r2SCAN, intrinsic part, bands filled at 300 K run on 1T-rhodium ditelluride (space group P-3m1) finished: spin Hall conductivity in r2SCAN with the spin along its own flow = 42 ħ/e S/cm, spin Hall conductivity in r2SCAN = 40 ħ/e S/cm
r2SCAN, intrinsic part, bands filled at 300 K run on Hf2Ge (space group I4/mcm) finished: spin Hall conductivity in r2SCAN with the spin along its own flow = 97 ħ/e S/cm, spin Hall conductivity in r2SCAN = -233 ħ/e S/cm
r2SCAN, intrinsic part, bands filled at 300 K run on MnP-type platinum monosilicide finished: spin Hall conductivity in r2SCAN with the spin along its own flow = 88 ħ/e S/cm, spin Hall conductivity in r2SCAN = 97 ħ/e S/cm
r2SCAN, intrinsic part, bands filled at 300 K run on hP12-tungsten diboride finished: spin Hall conductivity in r2SCAN with the spin along its own flow = 45 ħ/e S/cm, spin Hall conductivity in r2SCAN = -149 ħ/e S/cm
r2SCAN, intrinsic part, bands filled at 300 K run on Pb3La5As (space group P6_3/mcm) finished: spin Hall conductivity in r2SCAN with the spin along its own flow = 119 ħ/e S/cm, spin Hall conductivity in r2SCAN = -161 ħ/e S/cm
r2SCAN, intrinsic part, bands filled at 300 K run on NbSi (space group Cmcm) finished: spin Hall conductivity in r2SCAN with the spin along its own flow = 41 ħ/e S/cm, spin Hall conductivity in r2SCAN = -123 ħ/e S/cm
r2SCAN, intrinsic part, bands filled at 300 K run on Al3Hf5N (space group P6_3/mcm) (remark: two meshes differ by 20) finished: spin Hall conductivity in r2SCAN with the spin along its own flow = 2 ħ/e S/cm
r2SCAN, intrinsic part, bands filled at 300 K run on YBi12O20 (space group I23) finished: spin Hall conductivity in r2SCAN with the spin along its own flow = 15 ħ/e S/cm, spin Hall conductivity in r2SCAN = 83 ħ/e S/cm
r2SCAN, intrinsic part, bands filled at 300 K run on Zr3HfN (space group Pmn2_1) finished: spin Hall conductivity in r2SCAN with the spin along its own flow = 114 ħ/e S/cm, spin Hall conductivity in r2SCAN = -34 ħ/e S/cm
r2SCAN, intrinsic part, bands filled at 300 K run on rutile niobium(IV) oxide (space group P4_2/mnm) finished: spin Hall conductivity in r2SCAN with the spin along its own flow = 21 ħ/e S/cm, spin Hall conductivity in r2SCAN = -22 ħ/e S/cm
r2SCAN, intrinsic part, bands filled at 300 K run on SnInTe2 (space group R-3m) (remark: two meshes differ by 14) finished: spin Hall conductivity in r2SCAN with the spin along its own flow = 7 ħ/e S/cm
r2SCAN, intrinsic part, bands filled at 300 K run on Ir2Be2Al (space group P4/mbm) finished: spin Hall conductivity in r2SCAN with the spin along its own flow = 834 ħ/e S/cm, spin Hall conductivity in r2SCAN = 1116 ħ/e S/cm
r2SCAN, intrinsic part, bands filled at 300 K run on Ir4Ca3Ge4 (space group I-43m) finished: spin Hall conductivity in r2SCAN with the spin along its own flow = 0 ħ/e S/cm, spin Hall conductivity in r2SCAN = 773 ħ/e S/cm
r2SCAN, intrinsic part, bands filled at 300 K run on BiSc2O2 (space group I4/mmm) finished: spin Hall conductivity in r2SCAN with the spin along its own flow = 76 ħ/e S/cm, spin Hall conductivity in r2SCAN = 101 ħ/e S/cm
r2SCAN, intrinsic part, bands filled at 300 K run on SnGaCa (space group P6_3/mmc) finished: spin Hall conductivity in r2SCAN with the spin along its own flow = 3 ħ/e S/cm, spin Hall conductivity in r2SCAN = 22 ħ/e S/cm
r2SCAN, intrinsic part, bands filled at 300 K run on Hf3GeN (space group Cmcm) finished: spin Hall conductivity in r2SCAN with the spin along its own flow = 103 ħ/e S/cm, spin Hall conductivity in r2SCAN = -590 ħ/e S/cm
r2SCAN, intrinsic part, bands filled at 300 K run on Pd5Se4 (space group P21/c) finished: spin Hall conductivity in r2SCAN with the spin along its own flow = 146 ħ/e S/cm, spin Hall conductivity in r2SCAN = 152 ħ/e S/cm
r2SCAN, intrinsic part, bands filled at 300 K run on Ta6IrAu (space group Pm-3) finished: spin Hall conductivity in r2SCAN with the spin along its own flow = 66 ħ/e S/cm, spin Hall conductivity in r2SCAN = -460 ħ/e S/cm
r2SCAN, intrinsic part, bands filled at 300 K run on FeSi-type ZrSb finished: spin Hall conductivity in r2SCAN with the spin along its own flow = 96 ħ/e S/cm, spin Hall conductivity in r2SCAN = -287 ħ/e S/cm
r2SCAN, intrinsic part, bands filled at 300 K run on GaCaN (space group P4/nmm) finished: spin Hall conductivity in r2SCAN with the spin along its own flow = 7 ħ/e S/cm, spin Hall conductivity in r2SCAN = 1 ħ/e S/cm
r2SCAN, intrinsic part, bands filled at 300 K run on Ta2Si (ditantalum silicide) (space group I4/mcm) finished: spin Hall conductivity in r2SCAN with the spin along its own flow = 48 ħ/e S/cm, spin Hall conductivity in r2SCAN = -1281 ħ/e S/cm
r2SCAN, intrinsic part, bands filled at 300 K run on Sc2Th (space group R-3m) finished: spin Hall conductivity in r2SCAN with the spin along its own flow = 232 ħ/e S/cm, spin Hall conductivity in r2SCAN = 337 ħ/e S/cm
r2SCAN, intrinsic part, bands filled at 300 K run on AlTa4Te8 (space group F-43m) (remark: without its moments) finished: spin Hall conductivity in r2SCAN with the spin along its own flow = 0 ħ/e S/cm, spin Hall conductivity in r2SCAN = 55 ħ/e S/cm
r2SCAN, intrinsic part, bands filled at 300 K run on alpha-IrV (remark: without its moments) finished: spin Hall conductivity in r2SCAN with the spin along its own flow = 85 ħ/e S/cm, spin Hall conductivity in r2SCAN = 57 ħ/e S/cm